{"compound": "an extra Co atom in phosphosilicate glass with one P to eight Si", "system": "charge 0, mean over cells' lowest sites", "method": "r2SCAN", "remark": "this method missed its lab check; the glass is a bond-switching model", "distance from Co to its nearest atom [Å]": 1.87}